DFT results

According to r²SCAN+rVV10, RbCaScCl6 (P-31c) has a splitting of the top two valence bands of 0.00 eV.

According to r2SCAN meta-GGA, magnesium gallate (MgGa2O4) (R3m) has a splitting of the top two valence bands of 0.02 eV.

According to r²SCAN+rVV10, Pb(BF4)Br (C2/m) has a splitting of the top two valence bands of 0.31 eV.

According to r²SCAN+rVV10, Rb3Pr2TbS6 (C2/m) has a splitting of the top two valence bands of 0.00 eV.